Simulation summary

Cu$_3$Mg (Pm-3m) by DFT-r2SCAN => energy width of the hyperbolic regime 0.00 eV, chroma in the L*a*b* color space 21, CIELAB L* 83, redness (a*) 16, CIELAB yellow-blue coordinate b* 13, lowest of the three principal plasma energies 8.83 eV
RhO2 (P42/mnm) by DFT-r2SCAN => energy width of the hyperbolic regime 0.00 eV, chroma in the L*a*b* color space 14, CIELAB L* 58, redness (a*) 0.00, CIELAB yellow-blue coordinate b* -14, lowest of the three principal plasma energies 2.93 eV
Se$_2$SnY$_2$ (P4/nmm) by DFT-r2SCAN => energy width of the hyperbolic regime 0.28 eV, chroma in the L*a*b* color space 9, CIELAB L* 65, redness (a*) -3, CIELAB yellow-blue coordinate b* 8, lowest of the three principal plasma energies 0.72 eV
InPb (I4$_1$md) by DFT-r2SCAN => energy width of the hyperbolic regime 0.00 eV, chroma in the L*a*b* color space 2, CIELAB L* 93, redness (a*) -1, CIELAB yellow-blue coordinate b* -1, lowest of the three principal plasma energies 6.15 eV
ScWC2 (P63/mmc) by DFT-r2SCAN => energy width of the hyperbolic regime 0.00 eV, chroma in the L*a*b* color space 15, CIELAB L* 66, redness (a*) 10, CIELAB yellow-blue coordinate b* -11, lowest of the three principal plasma energies 3.45 eV
Sc4Si3 (I-43d) by DFT-r2SCAN => energy width of the hyperbolic regime 0.00 eV, chroma in the L*a*b* color space 4, CIELAB L* 75, redness (a*) -1, CIELAB yellow-blue coordinate b* 4, flat-surface solar absorptance 47 %
Ga$_2$Li$_5$Mg$_5$ (C2/m) by DFT-r2SCAN => energy width of the hyperbolic regime 0.00 eV, chroma in the L*a*b* color space 2, CIELAB L* 90, redness (a*) -1, CIELAB yellow-blue coordinate b* 2, lowest of the three principal plasma energies 4.54 eV
YIrO5 (C2/c) by DFT-r2SCAN => energy width of the hyperbolic regime 0.58 eV, chroma in the L*a*b* color space 15, CIELAB L* 65, redness (a*) -5, CIELAB yellow-blue coordinate b* 15, lowest of the three principal plasma energies 1.14 eV